Calculated properties

Calculations on trigonal Rb2CsCl3 in P-3m1 with r2SCAN+rVV10 yield an average QTAIM charge of Cs of 0.85 e, an average QTAIM charge of Rb of 0.85 e and an average QTAIM charge of Cl of -0.85 e.
With r2SCAN+U, we obtain for triclinic NiCu2Ba2F12 in P-1 an average QTAIM charge of Ba of 1.77 e, an average QTAIM charge of Cu of 1.72 e, an average QTAIM charge of Ni of 1.56 e and an average QTAIM charge of F of -0.71 e.
With r2SCAN+rVV10, we obtain for tetragonal Cs5Se2I in I4/mcm an average QTAIM charge of Cs of 0.74 e, an average QTAIM charge of Se of -1.44 e and an average QTAIM charge of I of -0.83 e.
Calculations on monoclinic Ac2YK3Te6 in C2/m with r2SCAN+rVV10 yield an average QTAIM charge of K of 0.80 e, an average QTAIM charge of Y of 1.90 e, an average QTAIM charge of Ac of 1.92 e and an average QTAIM charge of Te of -1.35 e.
Calculations on hexagonal CaSeO4 in P6422 with r2SCAN meta-GGA yield an average QTAIM charge of Ca of 1.69 e, an average QTAIM charge of Se of 2.99 e and an average QTAIM charge of O of -1.17 e.
With r2SCAN+U, we obtain for triclinic MgV4O20P4 in P-1 an average QTAIM charge of Mg of 1.78 e, an average QTAIM charge of V of 2.38 e, an average QTAIM charge of P of 3.91 e and an average QTAIM charge of O of -1.35 e.
With r2SCAN meta-GGA, we obtain for Ti4GaGe7 in I-4m2 an average QTAIM charge of Ti of 1.29 e, an average QTAIM charge of Ga of -0.13 e and an average QTAIM charge of Ge of -0.72 e.
Calculations on orthorhombic In5Sr3 in Cmcm with r2SCAN meta-GGA yield an average QTAIM charge of Sr of 1.33 e and an average QTAIM charge of In of -0.80 e.
With r2SCAN meta-GGA, we obtain for hexagonal Ga5InSr3Ba2 in P-6m2 an average QTAIM charge of Ba of 1.05 e, an average QTAIM charge of Sr of 1.26 e, an average QTAIM charge of In of -2.20 e and an average QTAIM charge of Ga of -0.74 e.
With r2SCAN meta-GGA, we obtain for ScTi2GaC in P4/mmm an average QTAIM charge of Sc of 1.52 e, an average QTAIM charge of Ti of 1.31 e, an average QTAIM charge of Ga of -1.80 e and an average QTAIM charge of C of -2.34 e.
With r2SCAN+U, we obtain for gamma-UNa2F6 an average QTAIM charge of Na of 0.92 e, an average QTAIM charge of U of 2.87 e and an average QTAIM charge of F of -0.78 e.
Calculations on monoclinic Mn2AcI8 in C2/m with r2SCAN+U+rVV10 yield an average QTAIM charge of Mn of 1.15 e, an average QTAIM charge of Ac of 2.05 e and an average QTAIM charge of I of -0.54 e.
Calculations on tetragonal ZnBa2 in I4/mmm with r2SCAN+rVV10 yield an average QTAIM charge of Ba of 0.75 e and an average QTAIM charge of Zn of -1.49 e.
With r2SCAN+rVV10, we obtain for monoclinic C19H16AuClN2 in Cc an average QTAIM charge of N of -1.31 e, an average QTAIM charge of H of 0.07 e, an average QTAIM charge of Au of 0.22 e, an average QTAIM charge of C of 0.10 e and an average QTAIM charge of Cl of -0.60 e.
With r2SCAN meta-GGA, we obtain for Au2InSn3 in Ibam an average QTAIM charge of Au of -0.98 e, an average QTAIM charge of In of 0.43 e and an average QTAIM charge of Sn of 0.51 e.
With r2SCAN+rVV10, we obtain for rhombohedral ErTlTe2 in R-3m an average QTAIM charge of Tl of 0.50 e, an average QTAIM charge of Er of 1.78 e and an average QTAIM charge of Te of -1.14 e.
Calculations on monoclinic AuF5 in C2/c with r2SCAN+rVV10 yield an average QTAIM charge of Au of 2.15 e and an average QTAIM charge of F of -0.43 e.
With r2SCAN+rVV10, we obtain for (CNS3Br)(AsF6) in P-1 an average QTAIM charge of C of 0.61 e, an average QTAIM charge of As of 3.26 e, an average QTAIM charge of N of -1.37 e, an average QTAIM charge of S of 0.51 e, an average QTAIM charge of Br of 0.20 e and an average QTAIM charge of F of -0.70 e.
With r2SCAN meta-GGA, we obtain for monoclinic MnCuTlTeSe2 in P21/m an average QTAIM charge of Tl of 0.56 e, an average QTAIM charge of Cu of 0.36 e, an average QTAIM charge of Mn of 1.09 e, an average QTAIM charge of Te of -0.52 e and an average QTAIM charge of Se of -0.74 e.
With r2SCAN meta-GGA, we obtain for monoclinic Cs2S2O3 in P21/c an average QTAIM charge of Cs of 0.88 e, an average QTAIM charge of S of 1.26 e and an average QTAIM charge of O of -1.43 e.
Calculations on BaTi4S8 in R-3m with r2SCAN meta-GGA yield an average QTAIM charge of Ba of 1.58 e, an average QTAIM charge of Ti of 1.81 e and an average QTAIM charge of S of -1.10 e.
With r2SCAN meta-GGA, we obtain for Ce4Mo4Al7C3 in P-1 an average QTAIM charge of Ce of 1.20 e, an average QTAIM charge of Mo of 0.50 e, an average QTAIM charge of Al of -0.32 e and an average QTAIM charge of C of -1.50 e.
Calculations on monoclinic Ni3Ta in P21/m with r2SCAN meta-GGA yield an average QTAIM charge of Ta of 1.35 e and an average QTAIM charge of Ni of -0.45 e.
Calculations on Hf3Fe8Ga in R3m with r2SCAN meta-GGA yield an average QTAIM charge of Hf of 1.37 e, an average QTAIM charge of Fe of -0.50 e and an average QTAIM charge of Ga of -0.13 e.
Calculations on Ba2Zn2F9 in Pnma with r2SCAN meta-GGA yield an average QTAIM charge of Ba of 1.76 e, an average QTAIM charge of Zn of 1.62 e and an average QTAIM charge of F of -0.75 e.
With r2SCAN+rVV10, we obtain for monoclinic In5CsBr6 in C2/m an average QTAIM charge of Cs of 0.83 e, an average QTAIM charge of In of 0.70 e and an average QTAIM charge of Br of -0.72 e.
Calculations on rhombohedral Al4Pd2RuLa in R-3m with r2SCAN meta-GGA yield an average QTAIM charge of La of 1.35 e, an average QTAIM charge of Ru of -2.59 e, an average QTAIM charge of Pd of -2.21 e and an average QTAIM charge of Al of 1.42 e.
With r2SCAN meta-GGA, we obtain for cubic ZnNiCoSc in F-43m an average QTAIM charge of Sc of 1.48 e, an average QTAIM charge of Co of -0.57 e, an average QTAIM charge of Ni of -0.78 e and an average QTAIM charge of Zn of -0.13 e.
Calculations on tetragonal SnHfO4 in I41/a with r2SCAN meta-GGA yield an average QTAIM charge of Hf of 2.77 e, an average QTAIM charge of Sn of 2.55 e and an average QTAIM charge of O of -1.33 e.
Calculations on Ag14AlSn in Amm2 with r2SCAN meta-GGA yield an average QTAIM charge of Ag of -0.07 e, an average QTAIM charge of Al of 0.87 e and an average QTAIM charge of Sn of 0.10 e.
With r2SCAN+rVV10, we obtain for monoclinic Nb8AuSe20 in C2/m an average QTAIM charge of Au of 0.04 e, an average QTAIM charge of Nb of 1.56 e and an average QTAIM charge of Se of -0.62 e.
With r2SCAN meta-GGA, we obtain for Be2InO2(PO4) in C2/c an average QTAIM charge of Be of 1.77 e, an average QTAIM charge of In of 2.01 e, an average QTAIM charge of P of 3.89 e and an average QTAIM charge of O of -1.57 e.